First-principles data

an In vacancy near the interface of Al2O3 on cation-terminated In0.5Ga0.5As(001), 3.3 Å into the In0.5Ga0.5As from interface 2, the lower cation-terminated (001) face of In0.5Ga0.5As against Al2O3, at a site bonded to 4 As by TASK (remark: one site in one model; the defect moves or rebonds away from this site; includes a wider rearrangement of the stack; not converged with the cell's size; the same calculation in HSE06 missed its lab check) => ε(+3/-1) − E_VBM, In0.5Ga0.5As 0.04 eV
vacant As site close to the coherent, pseudomorphic In0.5Al0.5As/In0.5Ga0.5As(001) interface, 8.1 Å into the In0.5Al0.5As from interface 2, at a site bonded to 2 Al + 2 In by HISS (remark: one site in one model; one charge is only metastable; includes a wider rearrangement of the stack; the same calculation in HSE06 missed its lab check) => ε(-1/-2) − E_VBM, In0.5Ga0.5As 1.48 eV
V_P-F complex near the interface of coherently strained In0.5Ga0.5As on InP(001), 2.3 Å into the InP from interface 1 by HISS (remark: one site in one model; a metastable level in HSE06; includes a wider rearrangement of the stack; the same calculation in HSE06 missed its lab check) => ε(+1/0) − E_VBM, In0.5Ga0.5As 0.22 eV